Calculated properties

Mg2HfZrAu4 (space group P4/mmm)
functional: r²SCAN
formation energy per atom: -0.6 eV atom⁻¹

rhombohedral InGa4P5 (space group R3m), uniaxial strain ∥ [0001]: +2%
functional: r²SCAN
strain energy E_s: 4.171 meV/atom
tension-positive uniaxial stress: 3.126 GPa

hexagonal PbSi3 (space group P-6m2)
functional: rMS-RPBEl
average volume per atom: 25 A^3/atom

monoclinic ZrSe3 (space group P2_1/m), +3% (001) biaxial strain, out-of-plane dimension fixed
functional: GFN1-xTB (tight binding)
strain energy E_s: 15.37 meV/atom
mean in-plane stress σ_∥ (positive = tensile): 3.482 GPa

tetragonal Ti4Nb3MoN4 (space group I4mm)
functional: r²SCAN
DOS near E_F (about ±0.4 eV): 0.519 states/eV per atom
max. Γ phonon freq. (computed cell): 659.6 cm⁻¹

Rb2CdZnP2 (space group P-6m2)
functional: HSE
conduction-band effective mass: 0.12 m_0

Rh2Zr3Cd (space group Fmmm)
functional: r²SCAN
lowest ω_opt(Γ) (< 0 if imaginary): -81.10 cm⁻¹

cubic ZrRuNiMg (space group F-43m)
functional: BEEF-vdW
DOS near E_F (about ±0.2 eV): 0.380 states/eV per atom
⟨v_F⟩: 3.290 10⁵ m/s